First-principles data

With LDA, we obtain for RuMgTe in F-43m, No. 216 a volume of 19 Å³ per atom.